Within r2SCAN+rVV10, an unsupported 6-cation-layer ZrO₂ (100) slab cleaved from the centrosymmetric orthorhombic Pbcn phase (5.0 x 5.6 x 5.2 Å reference cell for hkl, uncovered surfaces) (remark: the same calculation in HSE06 missed its lab check; the Pbcn crystal isn't quite a minimum; it may have no barrier to the lower form; only metastable; the k-mesh can miss a band edge) is found to have an ionisation energy from the bulk band edge (mean of both faces) of 7.89 eV.

Within PBE0-D3(BJ)//ωB97X-D3(BJ), the gas-phase dissociative ionization e⁻ + Ru(vtms)(CO)3 → Ru(CO)3⁺ + SiMe3(vinyl) + 2 e⁻ (vtms: vinyltrimethylsilane) (remark: not checked against measurements) is found to have a minimum energy thermochemically required for the reaction at 0 K of 9.22 eV.

Within LDA, gallium-doped tetragonal Hf₀.₅Zr₀.₅O₂ (space group P42/nmc) with Ga on 12.5% of its cation sites and compensating vacancies on 3.12% of its O sites (on a (111) polar-phase template at +2% epitaxial strain, in its own energetically favored orientation, one Hf₁₄Zr₁₄Ga₄O₆₂ quasirandom configuration) (remark: the same calculation in r2SCAN+rVV10 missed its lab check; the polar phase is strongly distorted; the tetragonal cell is distorted, and is tetragonal only on average) is found to have an energy relative to the polar orthorhombic Pca2_1 film of -32.9 meV per formula unit.

Within r2SCAN on HSE06 geometries, Si on Hf's site next to interstitial Cu in monoclinic HfO2 (P21/c) (charge 0, spin 1/2, about C1 symmetry, nucleus: O with 1 Si at 1.64 Å and 2 Hf at 2.08 to 2.19 Å, 3.1 Å from the atom with the most spin) is found to have a nuclear quadrupole coupling constant of ¹⁷O of -2.59 MHz and a spin density integrated over the atom's Voronoi cell of 0.033 electrons.

Within r2SCAN+rVV10, Si–Co–Si-terminated CoSi₂(111) dosed from the pristine state to 0.9 adsorbed O per nm² (1.10 nm² supercell) is found to have an initial-state mean Bader charge of the surface silicon atoms that go on to bond 1 added O of 0.41 e, an average Bader charge on surface Si atoms with 1 added O, after surface modification of 1.41 e, an average backbond length to Co before the modification for surface Si bound to 1 of the added O (intact backbonds only) of 2.264 Å and a ⟨d(Si–Co)⟩ of the intact back bonds after modification for surface Si bonded to 1 of the added O atoms of 2.285 Å.

polar orthorhombic HfO₂ (space group Pca2_1) with 12.5% of the cations replaced by Al and 6.25% by Mo (fully relaxed Hf₂₆Al₄Mo₂O₆₄ supercell, one special quasi-random structure) was studied in r2SCAN+rVV10, where its mean static relative permittivity at constant strain equals 24.2, its κ along the long axis a (static, fixed strain) equals 18.6, its ε_b at fixed strain (static) equals 27.0 and its static dielectric constant parallel to the polarization axis c at constant strain equals 26.9.

An O atom (neighbours Zn at 1.89 Å (which has 4 O), Zn at 1.92 Å (4 O), Zn at 2.00 Å (4 O), Zn at 2.13 Å (3 O); 3.31 Å from the defect) at an O vacancy (charge 0; the missing O was bonded to 1 Ga and 2 Zn; nearest metals Zn at 1.6 Å, Zn at 1.6 Å, Ga at 1.6 Å, Zn at 3.3 Å and Zn at 3.4 Å) in a-Ga-Zn-O (cation ratio Ga:Zn = 1:2) was studied in r2SCAN (remark: not checked against measurements; a learned potential made the glass; with the core hole its sign may differ), where its initial-state contribution to the O 1s binding energy shift from the average over O atoms in the defect-free film equals 0.05 eV and its defect-induced initial-state shift in the O 1s binding energy of the same atom equals 0.73 eV.

Within B3LYP-D4/C-PCM, the 1st TS for Al-O cleavage with HF₂⁻(aq) as the etching species and the AlF₂(H₂O)-OAl(OH)₂(H₂O) cluster standing in for Al₂O₃ (3 further explicit waters, etchant at 1 mol/L, a path on which the metal first binds the new group; at this point: Al-F forms and 2 H transfers) is found to have an Al-O bond distance (bond to the leaving group) of 1.906 Å, an imaginary frequency magnitude of 93 1/cm, a forming Al–F bond distance of 2.601 Å and an angle between the forming bond and the leaving-group bond of 86 degrees.

rutile GeO₂ (P42/mnm) with H/(H+O) = 2.08% (1.5×10²¹ cm⁻³) (without spin-orbit coupling, periodic arrangement of neutral dopant atoms, undoped bulk r2SCAN cell dimensions) was studied in LAK on r2SCAN geometries (remark: not checked against measurements; the Fermi level is uncertain), where its E_F relative to the CB edge equals 0.814 eV.

Within ωB97X-D3(BJ), gaseous Ti(NHMe)(NMe2)3⁺ (doublet, cation of: tris(dimethylamido)(methylamido)titanium) is found to have a Hirshfeld charge of the titanium atom of 0.53 e, a Hirshfeld charge of the NHMe ligand of -0.02 e, a lowest Hirshfeld charge on a single dimethylamido ligand of 0.04 e, a maximum Hirshfeld charge among the dimethylamido ligands of 0.39 e, an integrated spin density on the Ti atom (Hirshfeld partitioning) of -0.03 and a stockholder spin population of the methylamido ligand of 0.02.

Within r2SCAN+rVV10, a zero-bias MIM junction of FE ZrO₂(001) (Pca2_1) with W(110) on both sides (8 cation planes thick, bcc W strained to fit the film, abrupt single-domain model, polarization counted from cubic fluorite, with 1/2 O removed and 1/2 N added for each outermost cation at its top interface, polarized away from the top interface) (remark: not checked against measurements) is found to have an electric field in the film perpendicular to the interfaces (positive in the polarisation direction) of 2.5 MV/cm.

O-deficient site (V_O) with added H close to the a-Al₂O₃/a-SiO₂ interface (at a depth of 2.6 Å in amorphous Al₂O₃ from interface 1) was studied in HSE06 (remark: one site in one model; includes a wider rearrangement of the stack; a lower structure may be missing; the passivant doesn't stay bonded at the defect; its depth differs with its charge; not checked against measurements), where its H binding energy with E_F at the valence band edge of a-Al₂O₃ (free-atom reference, positive = bound) equals 4.86 eV and its E_b(H) at E_F = midgap of a-Al₂O₃ (vs. free H atom, E_b > 0 means bound) equals 2.14 eV.

Within r2SCAN+rVV10, one triplet O2 molecule in Y₂Si₂O₇ with an amorphous structure (at one cell's bottleneck, in a ring of 2 Y, 3 Si and 5 O atoms, centred 1.61 Å from the nearest atom of the undisturbed glass, closest contact O to O 2.32 Å, at the transition state) (remark: a learned potential made the glass; bonds of the glass change; the search can miss sites where the gas takes an electron or reacts; a lower path may be missing) is found to have an overall charge on the molecule by Bader partitioning of -0.20 e, a molecular spin moment ratio μ_mol/μ_free of 0.90, an intramolecular bond distance of 1.236 Å, a max. atomic displ. (host atoms) of 1.08 Å and a strain energy stored in the glass of 2.01 eV.

Within optB86b-vdW, a bilayer of ZrSSe (S-Zr-Se from the bottom) on HfSe2 in AbC AbC stacking (sites lettered from the bottom, anions in capitals, strained to a common lattice) (remark: not checked against measurements) is found to have a VBM relative to the vacuum level above of -5.649 eV and an energy of the conduction band bottom with the top-side vacuum level set to zero of -5.348 eV.

Within transition-state theory on r2SCAN+rVV10, the reaction Ga(CH3)2* → GaCH3* + CH3* (decomposition of an adsorbed fragment; the group's CH3 moves to a surface Si atom that is three or more bonds from its site, and its Ga atom bonds to a surface Si atom that is two bonds from its site) at the two atoms of one dimer (Si-Ga(CH3)2 and Si-CH3) on Si(001)-(2×1) with no spectator adsorbates around the reaction site (2.36 nm² supercell) (remark: this method missed its lab check on barriers; a state with two lone dangling bonds may have a lower, spin-polarized form; the reference surface relaxed to a lower form) is found to have a log10(k/s⁻¹) at 400 °C of 10.8, a log10(k/s⁻¹) at 600 °C of 11.1, a log10(k/s⁻¹) at 800 °C of 11.3 and a log10(k/s⁻¹) at 1000 °C of 11.5.

Within r2SCAN on r2SCAN+rVV10 geometries, intact adsorbed SiMe3(NHSiMe3) on bare InP(110) surface (θ = 0.68 nm⁻²) is found to have an adsorbate-induced VL shift vs. the surface before adsorption of -0.87 eV.

Within r2SCAN, vanadium- and nitrogen-doped tetragonal HfO₂ (space group P42/nmc) with V on 12.5% of the cation sites and N on 6.25% of the anion sites (fully relaxed Hf₂₈V₄O₆₀N₄ supercell, one special quasi-random structure) (remark: the same calculation in r2SCAN+rVV10 missed its lab check; the tetragonal cell is distorted, and is tetragonal only on average) is found to have a mean static relative permittivity at constant strain of 35.6, a smallest principal static relative permittivity, strain-clamped of 19.5, an intermediate principal value of the clamped static dielectric tensor of 40.7 and a largest principal static dielectric constant at fixed strain of 46.6.

Within r2SCAN, an O atom (bonded to 1 In and 2 Ga; 3.62 Å from the defect) at interstitial H (charge +1; as a hydroxyl; nearest metals In at 2.4 Å, Ga at 2.4 Å, Ga at 2.5 Å, In at 2.6 Å and In at 3.8 Å) in amorphous In-Ga oxide (In:Ga = 1:1) (remark: such values missed their lab check; a learned potential made the glass) is found to have a ¹⁷O QCC (C_Q) of 3.46 MHz and an electric field gradient asymmetry parameter of 0.83.

Within HSE06, C on Si's site next to F on C's site in 4H-SiC (P63mc) (on the hexagonal site of Si and the quasi-cubic site of C, net spin 0 μB at charge +3 and 1 μB at charge +2, in a metastable form at charge +3) (remark: such values missed their lab check) is found to have a ΔE_rel at q = +3, initial geometry q = +2 of 0.36 eV, a Huang–Rhys factor in charge state +3, starting from the geometry of charge state +2 of 4.2, a 1D effective phonon energy ħΩ, charge +3, +3/+2 CCD of 78 meV, a ΔE_rel at q = +2, initial geometry q = +3 of 0.34 eV, a Huang–Rhys factor in charge state +2, starting from the geometry of charge state +3 of 4.0 and a 1D effective phonon energy ħΩ, charge +2, +3/+2 CCD of 75 meV.

Within r2SCAN+rVV10, the band of the Hf-N stretch of NH2 bonded to Hf (mixed with the motion of the slab's own bonds; one mode per cell) at the reacting site after the step O-HfCl3* + NH3 → O-HfCl2(NH2)* + HCl (earlier: HfCl4 binds at O-H and loses Cl as HCl) on α-cristobalite SiO₂(101) with a single-silanol density of 4.9 nm⁻² (1.6 nm² surface cell) (remark: such values missed their lab check in r2SCAN+rVV10; the product may have lower forms; less sure, as it couples to atoms that were held) is found to have a harmonic frequency ω of 591 1/cm.

An O atom (neighbours Ga at 1.81 Å (which has 4 O), In at 2.11 Å (6 O), In at 2.34 Å (5 O); 3.36 Å from the defect) at an O vacancy (charge +2; the missing O was bonded to 1 Ga and 2 Zn; nearest metals Zn at 2.3 Å, Ga at 2.3 Å, Ga at 3.0 Å, Zn at 3.2 Å and Ga at 3.8 Å) in low-density a-InGaZnO₄ model with ρ = 5.53 g·cm⁻³ was studied in LAK with a full core hole on r2SCAN geometries (remark: such values missed their lab check; a learned potential made the glass; includes a lasting rearrangement of the glass), where its O K-edge onset energy relative to that of the same atom in the defect-free cell equals -0.25 eV and its O K-edge absorption centroid shift relative to the same atom without the defect equals 0.18 eV.

Within PBE0-D4//rev-vdW-DF2, solid Co(C7H9N)2(hfac)2 (C7H9N has SMILES CCc1ccncc1) (molecular crystal, P21/c, Z = 2 (primitive cell), ordered model of the disordered structure) (remark: the same calculation in rev-vdW-DF2 missed its lab check on differences between like compounds) is found to have an electronic sublimation energy (no vibrational corrections) of 143.0 kJ mol⁻¹, a ΔH_sub(298 K) estimated as ΔE_static − 2RT of 138.1 kJ mol⁻¹ and a D4 dispersion correction to the static sublimation energy of 162.0 kJ mol⁻¹.

cation-deficient wurtzite Al₀.₇₅Sc₀.₂₅N with 2.08% of cation sites vacant to compensate O on 6.25% of anion sites ((0001) film with ε_xx = ε_yy = -1% in the film plane, one Al₃₅Sc₁₂N₄₅O₃ SQS supercell, all dipoles reversed together via the layered hexagonal structure) was studied in LDA, where its P_s = ΔP/2 along the c axis equals 118.7 μC/cm².

Within HSE06 on r2SCAN geometries, an O atom (bonded to 2 In and 2 Ga; to 3 In and 2 Ga without the defect; 3.24 Å from the defect) at an O vacancy holding two H (charge 0; as two H on metals; the missing O was bonded to 2 In and 2 Ga; nearest metals Ga at 2.0 Å, Ga at 2.0 Å, In at 2.6 Å, In at 2.6 Å and Ga at 3.5 Å) in amorphous In-Ga oxide (In:Ga = 2:1) (remark: such values missed their lab check; a learned potential made the glass; the sign means little, as η is near 1) is found to have a ¹⁷O QCC (C_Q) of 2.74 MHz.

the reaction of ZrCl₂F₂ with HF to form ZrClF₃ and HCl in the gas phase was studied in CCSD(T)//ωB97X-D3(BJ) (remark: the same calculation in ωB97M-V missed its lab check on activation energies; its basis overbinds saddles with such heavy atoms, so the barrier is probably too low), where its enthalpy of the singlet transition state relative to the separated reactants at 298 K equals -5.3 kJ mol⁻¹.

the reaction Ru(chd)(CO)3* → Ru(chd)(CO)2* + CO* on Ru(0001) precovered with 7.5 CO per nm² (1.59 nm² cell, chd: 1,3-cyclohexadiene) was studied in RPBE//rev-vdW-DF2 (remark: the reactant is unbound in this method, so this means little), where its activation energy (E_a) relative to the adsorbed reactant state equals 0.29 eV.

polar orthorhombic (Pca21) ZrO2 with uncompensated vacancies on 1.56% of the O sites ((111) film at +2% biaxial strain, Zr32O63 cell, uniform polarization reversal with the polar and spacer layers swapping roles) was studied in HSE06 on r2SCAN+rVV10 geometries (remark: not checked against measurements), where its ΔE_sw (switching barrier) equals 28.1 meV per formula unit.

Within HISS, Hf on Si's site near the interface of Hf0.5Zr0.5O2/SiO2 on Si(001) (2.5 Å into the amorphous SiO2 from interface 2, the first interface of SiO2 with Hf0.5Zr0.5O2, at a site bonded to 4 O) (remark: one site in one model; shallow levels aren't counted) is found to have a stable charge state throughout the Si band gap of 0.00 e.

Within r2SCAN+rVV10, a free-standing α-Al₂O₃(011̄2) slab (corundum, R3̄c) with 8 cation layers (orientation given for a 4.8 × 4.8 × 13.0 Å bulk cell, top and bottom each with 1 × (O exchanged for 2 Cl) per 24 Å²) (remark: not checked against measurements; the k-mesh can miss a band edge) is found to have a χ (bulk CBM, two-surface average) of 1.92 eV.

A Ti atom (in Cl3Ti; bonded to 3 Cl, and to 3 O of the surface) of the adsorbed product of the step O-H* + TiCl4 → O-TiCl3* + HCl on hydroxyl-covered hexagonal La₂O₃(0001) bearing 10.0 OH groups per square nanometer (θ = 0.83 nm⁻²) was studied in PBEsol ΔSCF on r2SCAN+rVV10 geometries (remark: its lab check passed, but had no case like this; one of several forms of this termination; the surface is metastable, as it has a lower form; its calibration, in a metal, may not carry over; the product may have lower forms; a little less sure, as it converged slowly; less sure for a transition metal in a compound), where its binding energy E_b of the titanium 2p3/2 level with respect to the vacuum level of the surface without adsorbates (calibrated to one measured line) equals 460.81 eV.

A free-standing 0.91 nm diameter [100] nanowire of NiAl (nickel monoaluminide) (Pm3̄m) (16 atoms per unit cell, composition Al₈Ni₈) was studied in r2SCAN (remark: magnetic here, unlike the bulk, perhaps spuriously; functionals differ widely on its moments; another spin state competes; another spin state is nearly tied, and may conduct very differently), where its minimum local magnetic moment (negative if antiparallel to the largest) equals 0.00 μB and its Σμ_i over all atoms in the 16-atom cell equals 1.64 μB.

a Si dangling bond (backed by three Si) near the interface of SiO2 on Si(001) (model 3) (0.8 Å into the Si from interface 2, total charge 0, reaction: Si• + HF → Si-F + H) was studied in LC-ωPBE (remark: one path at one site in one model; the released atom ends up bonded, not free; not checked against measurements), where its initial-state energy relative to the isolated neutral dangling bond and gas-phase HF equals 0.06 eV and its apparent reaction barrier measured from the isolated neutral dangling bond and gaseous HF equals 1.35 eV.